- Ni2GeTi [Pmmn, orthorhombic]: DFT (LDA) (remark: doubtful: it includes the strain energy of another functional's geometry) heat of formation -0.55 eV per atom
- Zn2GeSiN4 [Pc]: DFT (LDA) (remark: doubtful: it includes the strain energy of another functional's geometry) heat of formation -0.84 eV per atom
- Sn4S5Se3 [Pm], Pm order with 50% unlike pairs: r2SCAN+D3(BJ) heat of formation -0.52 eV per atom
- GaAlCu6 [Pmm2, orthorhombic]: DFT-PBE (remark: doubtful: it includes the strain energy of another functional's geometry) heat of formation -0.13 eV per atom
- GeScGaS4 [R3m, rhombohedral]: DFT (LDA) heat of formation -1.08 eV per atom
- RuMoN2 [P6_3/mmc, hexagonal]: DFT-PBEsol heat of formation -0.09 eV per atom
- TiZr2HfO8 [C222, orthorhombic]: DFT-PBEsol heat of formation -3.39 eV per atom
- GaIn3Y2N6 [Cm, monoclinic]: DFT (LDA) (remark: doubtful: it includes the strain energy of another functional's geometry) heat of formation -0.94 eV per atom
- K2HgBiF6 [Fm-3m]: WC (remark: doubtful: it includes the strain energy of another functional's geometry) heat of formation -2.12 eV per atom
- orthorhombic perovskite cesium lead trichloride: DFT (LDA) (remark: doubtful: it includes the strain energy of another functional's geometry) heat of formation -1.64 eV per atom
- Al3Co [Pm-3m]: DFT-PBEsol heat of formation -0.20 eV per atom [measured: Al3Co (phase not stated): formation enthalpy = -36.4 kcal/mol, or -0.395 eV/atom (298 K)]
- PbSnSSe [R3m]: DFT-PBEsol heat of formation -0.50 eV per atom
- CdSnPbTe3 [I4mm, tetragonal]: RPBE (remark: doubtful: it includes the strain energy of another functional's geometry) heat of formation -0.28 eV per atom
- rutile zinc difluoride [P4_2/mnm, tetragonal]: DFT-PBE heat of formation -2.35 eV per atom [measured: formation enthalpy = -764.4 kJ/mol (298 K, fluorine bomb calorimetry)]
- Ba2ZrHfO6 [P4/mmm]: DFT-PBE (remark: doubtful: it includes the strain energy of another functional's geometry) heat of formation -3.35 eV per atom
- GaAuSTe [Aem2, orthorhombic]: PET-OMat-S (machine-learned potential) heat of formation -0.25 eV per atom
- GeBiInTe4 [I-4m2, tetragonal]: DFT-PBE heat of formation -0.08 eV per atom
- Ti5HfC3N3 [Cm, monoclinic]: SCAN (remark: doubtful: it includes the strain energy of another functional's geometry) heat of formation -1.54 eV per atom
- BiAlCa2O6 [Fm-3m, cubic]: DFT-PBE (remark: doubtful: it includes the strain energy of another functional's geometry) heat of formation -2.10 eV per atom
- HfSi3O8 [C2, monoclinic]: DFT-PBE (remark: doubtful: it includes the strain energy of another functional's geometry) heat of formation -2.86 eV per atom
- Na2AuCuO4 [Amm2]: DFT-PBEsol heat of formation -0.88 eV per atom
- FeTiLa2O6 [P4/mmm, tetragonal]: DFT (r2SCAN) (remark: doubtful: it includes the strain energy of another functional's geometry) heat of formation -3.13 eV per atom
- V3NiCu2O8 [C2/m, monoclinic]: PBE+U heat of formation -1.87 eV per atom
- Ba2ScTaO6 [Amm2]: MACE-MPA-0 (machine-learned potential) heat of formation -3.28 eV per atom
- Fe2SrP2 [I4/mmm, tetragonal]: DFT-PBEsol heat of formation -0.92 eV per atom
- PbSiO4 [I4_1md, tetragonal]: DFT (r2SCAN) (remark: doubtful: it includes the strain energy of another functional's geometry) heat of formation -1.76 eV per atom
- Cu2La [P6/mmm, hexagonal]: PET-MAD-S 1.6 (machine-learned potential) heat of formation -0.20 eV per atom
- tungsten trisulphide (WS3) [P-42_1m, tetragonal]: DFT-PBEsol (remark: doubtful: it includes the strain energy of another functional's geometry) heat of formation -0.15 eV per atom
- Sr2BiTaO6 [Pmm2]: DFT-PBE (remark: doubtful: it includes the strain energy of another functional's geometry) heat of formation -2.44 eV per atom
- TlBiTeSe [P4/mmm]: DFT-PBE heat of formation -0.21 eV per atom
- cadmium metastannate (CdSnO3) [C2/m, monoclinic]: DFT (r2SCAN) (remark: doubtful: it includes the strain energy of another functional's geometry) heat of formation -1.58 eV per atom
- RuZrSi4 [Amm2, orthorhombic]: DFT-PBE (remark: doubtful: it includes the strain energy of another functional's geometry) heat of formation -0.43 eV per atom